At the DFT (r2SCAN) level, Li<sub>24</sub>MgZn<sub>7</sub>P<sub>4</sub> in P3m1 shows a volume of 14 Å3/atom.